First-principles data

Crystal & Symmetry & System & Theory & Remark & Substitution energy [eV] \\
\hline
Cs2TiP2 & Ibam & Nb substituting for Ti, 1 in 6 & HSE06 hybrid DFT & - & 0.96 \\
KClF$_{2}$ & R$\bar{3}$m, No. 166 & Se on the Cl site (Se$_{Cl}$), 1-in-8 replacement & DFT (PBEsol) & - & 0.69 \\
rock-salt yttrium phosphide & Fm$\bar{3}$m, No. 225 & S on the P site (S$_{P}$), 1-in-16 replacement & HSE06 hybrid DFT & doubtful: it includes the strain energy of another functional's geometry & -1.57 \\
ordered Nb$_{2}$In$_{0.5}$Ga$_{0.5}$B & P$\bar{6}$m2, No. 187 & Zn on the Ga site (Zn$_{Ga}$), 1-in-4 replacement & PET-OMat-S (machine-learned potential) & - & 0.89 \\
YNi$_{4}$Zn$_{8}$ & C2/m, No. 12 & Pd on the Ni site (Pd$_{Ni}$), 1-in-8 replacement & DFT (PBEsol) & - & -0.39 \\
CsCl-type YIn & - & Ta on the Y site (Ta$_{Y}$), 1-in-16 replacement & DFT (PBEsol) & - & 2.83 \\
Ca3Pt6PdB2 & C2/m & Al substituting for Pt, 1 in 18 & r2SCAN meta-GGA & - & 0.50 \\
Hf$_{4}$AlC$_{2}$Sb & P$\bar{6}$m2, No. 187 & Bi on the Sb site (Bi$_{Sb}$), 1-in-4 replacement & MACE-MPA-0 (machine-learned potential) & - & 0.64 \\
hafnium triselenide (HfSe$_{3}$) & P2$_{1}$/m, No. 11 & Pt on the Se site (Pt$_{Se}$) (site 1 of 3), 1-in-24 replacement & r2SCAN meta-GGA & doubtful: it includes the strain energy of another functional's geometry & 1.21 \\
LaRh$_{6}$Ge$_{3}$As & P$\bar{6}$m2, No. 187 & Pb on the Ge site (Pb$_{Ge}$), 1-in-9 replacement & r2SCAN meta-GGA & - & 1.74 \\
IrPtCuAl & F$\bar{4}$3m, No. 216 & Fe on the Pt site (Fe$_{Pt}$), 1-in-8 replacement & DFT (PBEsol) & - & 1.37 \\
Ta$_{2}$NbMoC$_{3}$ & R3m, No. 160 & Mn on the Ta site (Mn$_{Ta}$) (3-fold site), 1-in-8 replacement & HSE06 hybrid DFT & - & 0.65 \\
ordered Sn$_{0.5}$Ge$_{0.5}$ & R$\bar{3}$m, No. 166 & Si on the Sn site (Si$_{Sn}$) (next to 4 Ge), 1-in-16 replacement & MS1 & doubtful: it includes the strain energy of another functional's geometry & 0.31 \\
ordered In$_{2}$S$_{0.5}$SeTe$_{1.5}$ & Cm, No. 8 & Sb on the Te site (Sb$_{Te}$) (site 1 of 3), 1-in-9 replacement & DFT-LDA & doubtful: it includes the strain energy of another functional's geometry & 0.71 \\
TiCrN$_{2}$ & P$\bar{3}$m1, No. 164 & Co on the Cr site (Co$_{Cr}$) (site 2 of 2), 1-in-12 replacement & MACE-MPA-0 (machine-learned potential) & not the ground state & 1.28 \\
Ba$_{2}$AgIn$_{7}$ & C222, No. 21 & Sn on the In site (Sn$_{In}$) (site 1 of 5), 1-in-21 replacement & DFT (PBEsol) & - & -0.01 \\
MnPt2Ag & P2/m & Cu substituting for Pt, 1 in 16 & HSE06 hybrid DFT & - & 0.57 \\
Sc$_{3}$Hf$_{2}$Sb$_{3}$ & P6$_{3}$/mcm, No. 193 & Ge on the Sb site (Ge$_{Sb}$), 1-in-12 replacement & PET-OMat-S (machine-learned potential) & - & -0.01 \\
B11 TiAg & - & Fe on the Ag site (Fe$_{Ag}$), 1-in-16 replacement & r2SCAN meta-GGA & - & 0.94 \\
CaF2-type nickel disilicide & - & Mo on the Ni site (Mo$_{Ni}$), 1-in-16 replacement & rVV10 & - & 1.20 \\
In$_{7}$N$_{3}$P$_{3}$As & Cm, No. 8 & Pb on the In site (Pb$_{In}$) (site 3 of 7), 1-in-14 replacement & r2SCAN meta-GGA & - & 1.67 \\
WAl$_{12}$ & Im$\bar{3}$, No. 204 & Cd on the Al site (Cd$_{Al}$), 1-in-24 replacement & r2SCAN meta-GGA & - & 0.87 \\
Co3NiAl4 & P4/mmm & Mn substituting for Co (site 2 of 2), 1 in 12 & DFT (PBEsol) & - & 0.84 \\
Cs2NaFeCl6 & I4/mmm & Br substituting for Cl, 1 in 18 & r2SCAN meta-GGA & - & 0.44 \\
ordered Ga$_{0.5}$Al$_{1.5}$NP & P3m1, No. 156 & In on the Ga site (In$_{Ga}$), 1-in-4 replacement & HSE06 hybrid DFT & doubtful: it includes the strain energy of another functional's geometry & 0.56 \\
MgCd6ZnSe8 & I-4m2 & As substituting for Se (next to 3 Cd and 1 Mg), 1 in 16 & DFT (PBEsol) & - & 2.21 \\
ordered PtS$_{0.6}$SeTe$_{0.4}$ & P3m1, No. 156 & O on the S site (O$_{S}$) (site 3 of 3), 1-in-9 replacement & SOGGA & doubtful: it includes the strain energy of another functional's geometry & 0.67 \\
Mg$_{9}$GaSn$_{2}$ & P4/mmm, No. 123 & Al on the Sn site (Al$_{Sn}$), 1-in-8 replacement & HSE06 hybrid DFT & doubtful: it includes the strain energy of another functional's geometry & 0.67 \\
V-phase Sc$_{2}$AlSi$_{2}$ & - & Cd on the Al site (Cd$_{Al}$), 1-in-6 replacement & r2SCAN meta-GGA & - & 0.42 \\
Mg8SiSn3 & Pm-3m & In substituting for Sn, 1 in 6 & mBEEF & doubtful: it includes the strain energy of another functional's geometry & 0.63 \\
ordered ScOCl$_{0.5}$Br$_{0.5}$ & - & Se on the Br site (Se$_{Br}$) in a sheet, 1-in-4 replacement & r2SCAN meta-GGA & - & 2.55 \\
Zr6ZnN & P-1 & Nb substituting for Zr (13-fold site), 1 in 18 & optB88-vdW & doubtful: it includes the strain energy of another functional's geometry & 0.54 \\